First-principles data

- vacuum-separated Hf0.5Zr0.5O2 (010) slab containing 6 cation planes and constructed from the non-centrosymmetric orthorhombic structure (space group Pca2_1), polar axis c, Hf and Zr in alternate planes, 2×1 cell, bare, doped with 1 Si for Hf per 53 Å² cell, dopants in the outermost cation layer: r2SCAN+rVV10 (remark: not checked against measurements; the k-mesh can miss a band edge) IP (surface near the dopants) 7.90 eV, ionization potential on the side away from the dopants 8.07 eV, depth of the conduction band minimum below the vacuum level of the face near the dopants 3.72 eV, electron affinity (EA) at the face farther from the dopants 3.88 eV, calculated E_g (counting any surface states) 4.19 eV
- vacuum-separated ZrO2 (111) slab containing 6 cation planes and constructed from the non-centrosymmetric orthorhombic structure (space group Pca2_1), polarization along c, 1 OH⁻ added on the face P points toward and 1 H⁺ on the face it points away from, 1 Sr replacing Zr with 1 O vacancy per 46 Å² cell, dopants in the first cation layer of the face P points toward: one-shot HSE06 on r2SCAN+rVV10 orbitals and geometries (remark: not checked against measurements; includes a lasting rearrangement of the host; sensitive to the arrangement of H; the k-mesh can miss a band edge) ionization potential E_vac − E_VBM at the positively polarized surface 6.66 eV, ionization energy of the negative polar surface 7.05 eV, depth of the conduction band minimum below the vacuum level of the positive polar face 1.15 eV, electron affinity E_vac − E_C on the side with negative bound polarization charge 1.54 eV, calculated E_g (counting any surface states) 5.51 eV
- antipolar Pbca Hf0.5Zr0.5O2 (211) slab in vacuum (5 cation layers), alternating Hf/Zr planes, 2 F substituting for each of 4 O per 90 Å² per side, indexed to a 10.0 × 5.2 × 5.1 Å cell: one-shot HSE06 on r2SCAN+rVV10 orbitals and geometries (remark: not checked against measurements; the k-mesh can miss a band edge) higher of the two faces' vacuum levels minus the valence band edge energy 9.05 eV, ionisation potential referenced to the lower of the two faces' vacuum levels 8.98 eV, E_vac − E_CBM at the surface with the higher vacuum level 3.34 eV, χ (surface with lower E_vac) 3.27 eV, calculated E_g (counting any surface states) 5.71 eV
- unsupported 8-cation-layer ZrO2 (101) slab cleaved from the monoclinic P21/c phase, with 2 adsorbed H2O per face in a 42 Å² surface unit cell: one-shot HSE06 on r2SCAN+rVV10 orbitals and geometries (remark: not checked against measurements; sensitive to the arrangement of H; the k-mesh can miss a band edge) ionization energy averaged over both surfaces 7.93 eV, electron affinity E_vac − E_C (avg. of both sides) 2.18 eV, calculated E_g (counting any surface states) 5.75 eV
- 4-cation-layer rutile (P42/mnm) GeO2(110) slab in vacuum, 2×1 supercell of 36 Å², on each face 1 O sites each replaced by 2 Cl: one-shot HSE06 on r2SCAN+rVV10 orbitals and geometries (remark: not checked against measurements; the k-mesh can miss a band edge) ionization energy averaged over both surfaces 8.86 eV, electron affinity E_vac − E_C (avg. of both sides) 5.43 eV, calculated E_g (counting any surface states) 3.44 eV
- unsupported (001) nanosheet of 6 cation layers taken from the Pbcn polymorph of TiO2 (isostructural with α-PbO2), orientation referred to a 4.5 Å × 5.5 Å × 4.9 Å cell, 2×1 periodic cell, after adsorption of 2 HF per 50 Å² on each face: one-shot HSE06 on r2SCAN+rVV10 orbitals and geometries (remark: this method missed its lab check; sensitive to the arrangement of H; the k-mesh can miss a band edge) E_vac − E_VBM(bulk) averaged over both surfaces 8.68 eV
- vacuum-separated HfO2 (010) slab containing 6 cation planes and constructed from the non-centrosymmetric orthorhombic structure (space group Pca2_1), polar axis c, 2×1 cell, bare, doped with 2 N for O and 1 O vacancy per 53 Å² cell, dopants in the outermost cation layer at the face with the higher vacuum level before doping: one-shot HSE06 on r2SCAN+rVV10 orbitals and geometries (remark: not checked against measurements; the k-mesh can miss a band edge) ionisation energy at the face with the higher vacuum level before doping 8.31 eV, surface ionization energy, face with the lower undoped-film vacuum level 8.61 eV, EA, face with the higher undoped vacuum level 3.27 eV, electron affinity at the face with the lower vacuum level before doping 3.57 eV, calculated E_g (counting any surface states) 5.04 eV
- vacuum-separated HfO2 (100) slab containing 6 cation planes and constructed from the non-centrosymmetric orthorhombic structure (space group Pca2_1), c as the polar axis, adsorbate-free 1×2 supercell of area 51 Å² containing 2 Sc_Hf and 1 V_O, dopants in the second cation layer from the surface: one-shot HSE06 on r2SCAN+rVV10 orbitals and geometries (remark: not checked against measurements; the k-mesh can miss a band edge) IP (surface near the dopants) 8.14 eV, ionization potential on the side away from the dopants 8.45 eV, depth of the conduction band minimum below the vacuum level of the face near the dopants 2.88 eV, electron affinity (EA) at the face farther from the dopants 3.19 eV, calculated E_g (counting any surface states) 5.25 eV
- unsupported (001) nanosheet of 3 cation layers taken from the Pbcn polymorph of SnO2 (isostructural with α-PbO2), bare slab, Miller indices for a 4.7 × 5.7 × 5.2 Å cell: HSE06 on r2SCAN+rVV10 geometries (remark: this method missed its lab check; the k-mesh can miss a band edge) E_vac − E_VBM(bulk) averaged over both surfaces 9.24 eV
- free-standing (101)-oriented anatase TiO2 film (I41/amd, 6 cation layers thick), (2×1) slab cell, clean, 1 Ca-for-Ti substitution and 1 V_O per 39 Å² surface unit cell, dopants at the slab centre: one-shot HSE06 on r2SCAN+rVV10 orbitals and geometries (remark: not checked against measurements; the k-mesh can miss a band edge) higher of the two faces' vacuum levels minus the valence band edge energy 8.41 eV, ionisation potential referenced to the lower of the two faces' vacuum levels 8.34 eV
- unsupported 6-cation-layer Hf0.5Zr0.5O2 (001) slab cleaved from the monoclinic P21/c phase, planes alternating Hf and Zr, 2×1 in-plane supercell, unpassivated, 2 Y substituting Hf plus 1 O vacancy per 53 Å² surface cell, dopants in the top cation layer at the lower-vacuum-level face of the undoped film: one-shot HSE06 on r2SCAN+rVV10 orbitals and geometries (remark: not checked against measurements; the k-mesh can miss a band edge) ionisation energy at the face with the higher vacuum level before doping 8.60 eV, surface ionization energy, face with the lower undoped-film vacuum level 7.43 eV, EA, face with the higher undoped vacuum level 3.50 eV, electron affinity at the face with the lower vacuum level before doping 2.33 eV, calculated E_g (counting any surface states) 5.10 eV
- unsupported 6-cation-layer ZrO2 (001) slab cleaved from the monoclinic P21/c phase, (2×1) surface supercell, unpassivated, 2 In_Zr + 1 V_O per 54 Å², dopants in the top cation layer: one-shot HSE06 on r2SCAN+rVV10 orbitals and geometries (remark: not checked against measurements; the k-mesh can miss a band edge) IP (surface near the dopants) 8.28 eV, ionization potential on the side away from the dopants 8.82 eV, depth of the conduction band minimum below the vacuum level of the face near the dopants 3.91 eV, electron affinity (EA) at the face farther from the dopants 4.46 eV, calculated E_g (counting any surface states) 4.36 eV
- wurtzite GaN (0001) slab model (space group P63mc, 7 cation layers, no substrate), 2×2 periodicity, ion pairs adsorbed at 3 per 35 Å², OH⁻ on the positive side and H⁺ on the negative side: one-shot HSE06 on r2SCAN+rVV10 orbitals and geometries (remark: not checked against measurements; sensitive to the arrangement of H; the k-mesh can miss a band edge) ionization potential E_vac − E_VBM at the positively polarized surface 5.69 eV, ionization energy of the negative polar surface 4.73 eV, depth of the conduction band minimum below the vacuum level of the positive polar face 2.62 eV, electron affinity E_vac − E_C on the side with negative bound polarization charge 1.66 eV, calculated E_g (counting any surface states) 3.07 eV
- unsupported 6-cation-layer ZrO2 (-111) slab cleaved from the monoclinic P21/c phase, with 2 H2O taken up on each face, doped with 1 Al for Zr and 1 interstitial H per 44 Å² cell, dopants in the second cation layer: one-shot HSE06 on r2SCAN+rVV10 orbitals and geometries (remark: not checked against measurements; sensitive to the arrangement of H; the k-mesh can miss a band edge) IP (surface near the dopants) 7.25 eV, ionization potential on the side away from the dopants 7.37 eV, depth of the conduction band minimum below the vacuum level of the face near the dopants 1.87 eV, electron affinity (EA) at the face farther from the dopants 1.99 eV, calculated E_g (counting any surface states) 5.38 eV
- unsupported 6-cation-layer ZrO2 (001) slab cleaved from the monoclinic P21/c phase, 1 Ge_Zr in a bare 2×1 cell of 54 Å², dopants in the first subsurface cation layer: one-shot HSE06 on r2SCAN+rVV10 orbitals and geometries (remark: not checked against measurements; the k-mesh can miss a band edge) IP (surface near the dopants) 8.85 eV, ionization potential on the side away from the dopants 8.71 eV, depth of the conduction band minimum below the vacuum level of the face near the dopants 3.55 eV, electron affinity (EA) at the face farther from the dopants 3.41 eV, calculated E_g (counting any surface states) 5.30 eV
- a free-standing (101) film of 6 cation layers cut from tetragonal (P42/nmc) ZrO2, indexed on a 3.6 × 3.6 × 5.2 Å cell, with 2 H2O taken up on each face, doped with 2 La for Zr and 1 O vacancy per 45 Å² cell, dopants in the second cation layer: r2SCAN+rVV10 (remark: not checked against measurements; includes a lasting rearrangement of the host; sensitive to the arrangement of H; the k-mesh can miss a band edge) IP (surface near the dopants) 6.18 eV, ionization potential on the side away from the dopants 6.89 eV, depth of the conduction band minimum below the vacuum level of the face near the dopants 2.12 eV, electron affinity (EA) at the face farther from the dopants 2.82 eV, calculated E_g (counting any surface states) 4.06 eV
- a free-standing (-111) film of 6 cation layers cut from monoclinic (P21/c) ZrO2, bare, doped with 2 Lu for Zr and 1 O vacancy per 44 Å² cell, dopants in the second cation layer: r2SCAN+rVV10 (remark: not checked against measurements; includes a move of the O vacancy to the surface; the k-mesh can miss a band edge; 4f levels left out) IP (surface near the dopants) 6.13 eV, ionization potential on the side away from the dopants 6.84 eV, depth of the conduction band minimum below the vacuum level of the face near the dopants 2.23 eV, electron affinity (EA) at the face farther from the dopants 2.94 eV, calculated E_g (counting any surface states) 3.90 eV
- vacuum-separated Hf0.5Zr0.5O2 (100) slab containing 6 cation planes and constructed from the non-centrosymmetric orthorhombic structure (space group Pca2_1), P ∥ c, alternating Hf/Zr planes, 1×2 supercell, unpassivated, 2 Nd_Hf + 1 V_O per 51 Å² cell, dopants in the topmost cation layer of the face with the lower pre-doping vacuum level: r2SCAN+rVV10 (remark: not checked against measurements; the doped film is only metastable; the k-mesh can miss a band edge; 4f levels left out) ionisation energy at the face with the higher vacuum level before doping 7.59 eV, surface ionization energy, face with the lower undoped-film vacuum level 5.70 eV, EA, face with the higher undoped vacuum level 3.93 eV, electron affinity at the face with the lower vacuum level before doping 2.05 eV, calculated E_g (counting any surface states) 3.65 eV
- wurtzite ZnO (0001) slab model (space group P63mc, 7 cation layers, no substrate), 2×2 cell, with 2 × (OH⁻ added on the positive face and H⁺ added on the negative face), doped with 1 Ga for Zn and 1 N for O per 36 Å² cell, dopants in the middle layers: one-shot HSE06 on r2SCAN+rVV10 orbitals and geometries (remark: not checked against measurements; sensitive to the arrangement of H; the k-mesh can miss a band edge) ionization potential E_vac − E_VBM at the positively polarized surface 4.75 eV, ionization energy of the negative polar surface 5.40 eV, depth of the conduction band minimum below the vacuum level of the positive polar face 2.55 eV, electron affinity E_vac − E_C on the side with negative bound polarization charge 3.20 eV, calculated E_g (counting any surface states) 2.20 eV
- T-phase (P42/nmc) ZrO2 (101) film with 6 layers of metal ions and vacuum on both sides, Miller-indexed on a 3.6 × 3.6 × 5.2 Å cell, 1×2 surface supercell, no adsorbates, 1 Si replacing Zr per 91 Å² cell in the outermost cation layer: r2SCAN+rVV10 (remark: not checked against measurements; the k-mesh can miss a band edge) IP (surface near the dopants) 7.20 eV, ionization potential on the side away from the dopants 6.76 eV, depth of the conduction band minimum below the vacuum level of the face near the dopants 3.29 eV, electron affinity (EA) at the face farther from the dopants 2.85 eV, calculated E_g (counting any surface states) 3.91 eV
- unsupported 6-cation-layer HfO2 (-111) slab cleaved from the monoclinic P21/c phase, clean film with 2 La on the Hf sublattice and 1 O vacancy per cell (A = 44 Å²), La in the second-outermost cation layer: one-shot HSE06 on r2SCAN+rVV10 orbitals and geometries (remark: not checked against measurements; includes a move of the O vacancy to the surface; the k-mesh can miss a band edge) IP (surface near the dopants) 7.61 eV, depth of the conduction band minimum below the vacuum level of the face near the dopants 2.13 eV, electron affinity (EA) at the face farther from the dopants 2.11 eV, calculated E_g (counting any surface states) 5.48 eV
- vacuum-separated HfO2 (100) slab containing 6 cation planes and constructed from the non-centrosymmetric orthorhombic structure (space group Pca2_1), polar axis along c, 1×2 cell, no passivation, 1 Hf replaced by Al and 1 O replaced by F per 51 Å² cell, dopants in the second cation layer from the surface: one-shot HSE06 on r2SCAN+rVV10 orbitals and geometries (remark: not checked against measurements; includes a lasting rearrangement of the host; the k-mesh can miss a band edge) IP (surface near the dopants) 8.86 eV, ionization potential on the side away from the dopants 8.45 eV, depth of the conduction band minimum below the vacuum level of the face near the dopants 3.31 eV, electron affinity (EA) at the face farther from the dopants 2.89 eV, calculated E_g (counting any surface states) 5.55 eV
- vacuum-separated ZrO2 (001) slab containing 6 cation planes and constructed from the non-centrosymmetric orthorhombic structure (space group Pca2_1), polar axis ∥ c, per 1×2 cell of 53 Å²: 2 OH⁻ on the positive face, 2 H⁺ on the negative face, 2 Sc-for-Zr substitutions, 1 O vacancy, with Sc in the surface cation layer at the negative end of the polarization: one-shot HSE06 on r2SCAN+rVV10 orbitals and geometries (remark: not checked against measurements; sensitive to the arrangement of H; the k-mesh can miss a band edge) ionization potential E_vac − E_VBM at the positively polarized surface 7.30 eV, ionization energy of the negative polar surface 6.34 eV, depth of the conduction band minimum below the vacuum level of the positive polar face 2.27 eV, electron affinity E_vac − E_C on the side with negative bound polarization charge 1.31 eV, calculated E_g (counting any surface states) 5.02 eV
- a free-standing (101) film of 6 cation layers cut from anatase (I41/amd) TiO2, 2×1 cell, bare, doped with 2 Gd for Ti and 1 O vacancy per 39 Å² cell, dopants in the second cation layer: one-shot HSE06 on r2SCAN+rVV10 orbitals and geometries (remark: not checked against measurements; the k-mesh can miss a band edge; 4f levels left out) IP (surface near the dopants) 7.89 eV, ionization potential on the side away from the dopants 8.39 eV